Calculated properties

crystal  space group  case  theory  remark  result  experimental value
BaNd2O4  Pnma  -  r2SCAN meta-GGA  -  formation energy per atom -3.4 eV/atom  -
AgVN₂ (silver vanadium nitride)  I-42d  -  r2SCAN meta-GGA  -  formation energy per atom -0.4 eV/atom  -
VHSe2  P63/mmc  -  r2SCAN+rVV10  -  magnetic moment per atom 0.0 μB/atom  -
intermetallic Mg₄PdGa  F-43m  (211) surface  r2SCAN meta-GGA  -  E_surf 1.0 J/m2  -
RbPtAs (rubidium platinum arsenide)  Cmcm  -  r2SCAN meta-GGA  -  magnetic moment per atom 0.0 μB/atom  -
As₈Te₃  R-3m  (0001) surface  r2SCAN+rVV10  -  E_surf 0.2 J/m2  -
Mn₇As₁₀O₁₈Br₈  P-1  scheme: MBD-FI, parts: layers  HSE06+MBD-FI (on r2SCAN+U+rVV10's structures)  -  HSE06+MBD-FI exfoliation energy 10.1 meV Å⁻²  -
Rb8Li8Mg7RuO16  Cm  -  r2SCAN meta-GGA  -  calculated Eg 1.6 eV  -
Mg3BN3  P63/mmc  -  r2SCAN meta-GGA  -  crystal density 2.41 g/cm3; energy above the lowest-energy combination of other phases 16 meV/atom; cohesive energy (E_coh) 4.71 eV/atom  density = 2.4 g/cm³ (hexagonal, Mg3BN3(I), low-pressure phase, calculated from lattice parameters)
AgMn6As7O24  P21/m  -  r2SCAN+U  -  modulus of rigidity (G) 34 GPa; elastic modulus 88 GPa  -
Ga₃AlP₄ (gallium aluminum phosphide)  I-42m  substitutional nickel impurity at the aluminum site (NiAl)  r2SCAN, against HSE06's band edges  -  position of the defect's donor level below E_CBM 2.16 eV; acceptor transition level relative to the valence band maximum 0.92 eV; energy separation between the deepest defect level and the nearest band edge 0.92 eV  -
Nb₁₂Al₃C₈ (niobium aluminum carbide)  P6₃/mcm  spin-restricted  r2SCAN meta-GGA  -  crystal density 6.94 g/cm3; cohesive energy (E_coh) 7.14 eV/atom; DOS(EF) 0.263 per eV per atom  -
Ga₈BiAs₇ (gallium bismuth arsenide)  F-43m  (110) surface  r2SCAN+rVV10  -  E_surf 0.8 J/m2  -
Zr2N2S  P-3m1  -  r2SCAN+rVV10  -  magnetic moment per atom 0.0 μB/atom  -
LaSc₁₅In₃₂O₇₂ (lanthanum scandium indium oxide)  P3  -  r2SCAN meta-GGA  -  magnetic moment per atom 0.0 μB/atom  -
NbSe₃ (niobium selenide)  P2₁/m  -  r2SCAN+rVV10  -  volume per atom 21 A^3/atom  -
Sr₃PaO₆ (strontium protactinium oxide)  P2₁/c  -  r2SCAN meta-GGA  the magnetic order is undecided  magnetic moment per atom 0.1 μB/atom  -
CuV₅O₁₂ (copper vanadium oxide)  C2/m  -  r2SCAN+U  -  crystal density 4.58 g/cm3; energy above the lowest-energy combination of other phases 39 meV/atom  -
langasite-type Ca₃Al₃TaSi₂O₁₄  -  -  r2SCAN meta-GGA  -  formation energy per atom -3.3 eV/atom  -
Zr₅Ga₂C₃ (zirconium gallium carbide)  R-3m  -  DFT (PBEsol)  -  formation energy per atom -0.8 eV/atom  -
Rb₂LiGaF₆ (rubidium lithium gallium fluoride)  R-3m  (01-12) surface  r2SCAN+rVV10  -  semilocal electron affinity χ = E_vac − EC -0.07 eV; semilocal IP 7.46 eV  -
RbMgPO₄  Pnma  -  HSE06 hybrid DFT  -  calculated Eg 6.0 eV  -
CsDyS₂ (cesium dysprosium sulfide)  R-3m  -  optB86b-vdW  -  crystal density 5.26 g/cm3; energy above the lowest-energy combination of other phases -144 meV/atom  -
Zr₂V₃Si₄ (zirconium vanadium silicide)  Pnma  -  r2SCAN meta-GGA  -  crystal density 5.55 g/cm3; energy above the lowest-energy combination of other phases 10 meV/atom; cohesive energy (E_coh) 5.72 eV/atom; DOS(EF) 0.52 per eV per atom  -